Within r2SCAN, Cd3Sn4HgTe8 (C2/m) is found to have a D(E) averaged from about 0.4 eV below to about 0.4 eV above EF of 0.300 states/eV per atom.
W substituting for Mo (WMo) (next to 2 Mo and 6 Ta) in Ta₅Mo₃ (Pmm2, #25) (1 out of 12) was studied in r2SCAN, where its energy of substitution equals 0.2 eV.
In substituting for Ga in Y2Co4GaGe3 (P-4m2) (1 in 4) was studied in r2SCAN, where its energy of substitution equals 1.1 eV.
P substituting for Te in La2AsTe (R3m) (1 in 13) was studied in r2SCAN, where its lattice parameter a equals 4.374 angstrom, its lattice constant c equals 23.17 angstrom, its mean distance between the dopant and its 6 nearest neighbours equals 3.170 angstrom and its relative change in volume per atom equals -0.701 %.
The (010) surface plane of Sc₂PtPdGa₄ (Amm2, #38) (6.3-Å-thick slab) was studied in HSE06, where its workfunction equals 4.4 eV.
The (11-20) surface plane of Ag₃Cu (R-3m, #166) (12.7-Å-thick slab) was studied in r2SCAN, where its D(E) averaged from about 0.2 eV below to about 0.2 eV above EF equals 0.297 states/eV per atom.
In the lab, Rb2TaCl6 (phase not stated) shows a formation enthalpy of -1669 kJ/mol (single crystal, 298 K). Rb₂TaCl₆ (Fm-3m, #225) was studied in r2SCAN, where its ΔEf equals -1.9 eV per atom.
A slab model of the (100) surface of Mg₃Hf₂TiN₆ (film thickness ~13 Å, plane indexed on the ordered lattice, Zn replacing the outermost Mg atoms) was studied in HISS, where its calculated direct band gap equals 2.621 eV.
The (10-10) surface of NbAu2 (P6/mmm) (8.0 Å film) was studied in PBEsol, where its surface formation energy equals 2.2 J/m2.
Within PBEsol, Y₃ScO₆ (R-3, #148) is found to have a calculated max. energy gap near EF of 4.584 eV and a calculated energy gap between occupied and unoccupied states of 4.584 eV.
Within PET-OMat-S (machine-learned potential), In₃Ga₃P₂As₄ (Pm, #6) is found to have a ΔEf of -0.3 eV per atom.
Within AM05, CdHg₃Se₃S (R3m, #160) (remark: doubtful: it includes the strain energy of another functional's geometry) is found to have a ΔEf of -0.3 eV per atom.